Mg2P2Pd5 (P4/mmm, #123), Li(Pd) (14-fold site), substituted fraction x = 1/20; r²SCAN+SOC (remark: doubtful: it includes the strain energy of another functional's geometry); ΔE_sub 0.31 eV
FInO4W (C2/m, #12), V(W)[0], simulation box of 42 atoms; r²SCAN (remark: doubtful: this method may have relaxed the cell to another structure than the given one); largest atomic spin magnetic moment 1.568 μB